According to optB88-vdW//r²SCAN+rVV10, MoO2Br2 adsorbed on a full inhibitor layer of bis(dimethylamino)dimethylsilane (bound by SiMe2(NMe2)2 + H* → SiC4H12N* + C2H7N; 1.8 per nm²) on amorphous Al2O3 with 7.2 OH per nm² (1.11 nm² cell) (remark: not checked against measurements; includes a rearrangement of the surface; one patch of a glass that a learned potential made; the slab has a lower form) has a molecular adsorption energy (negative if bound) of -1.26 eV.
At the r²SCAN+rVV10 level, dicarbonyl(methylcyclopentadienyl)(nitrosyl)molybdenum adsorbed on a full inhibitor layer of bis(dimethylamino)dimethylsilane (bound by SiMe2(NMe2)2 → SiC4H12N* + C2H6N*; 1.3 per nm²), less one molecule per cell, on bare W(110) slab (1.48 nm² surface unit cell) (remark: not checked against measurements) shows a molecular adsorption energy (negative if bound) of -4.86 eV.
At the HSE06-D3(BJ)//r²SCAN+rVV10 level, bis(ethylcyclopentadienyl)ruthenium adsorbed on a full inhibitor layer of butyltrihydroxysilane (bound by Si(nBu)(OH)3 + H* → SiC4H11O2* + H2O; 2.8 per nm²) on OH-terminated amorphous SiO2 (4.1 OH nm⁻²) (1.45 nm² surface unit cell) (remark: not checked against measurements; one patch of a glass that a learned potential made; the slab has a lower form) shows a molecular adsorption energy (negative if bound) of -0.88 eV.
According to optB88-vdW//r²SCAN+rVV10, (ethylcyclopentadienyl)(pyrrolyl)ruthenium adsorbed on a full inhibitor layer of aniline (bound by aniline → C6H6N* + ½ H2; 1.9 per nm²), less one molecule per cell, on bare Ru(0001) (1.57 nm² cell) (remark: not checked against measurements) has a molecular adsorption energy (negative if bound) of -3.26 eV.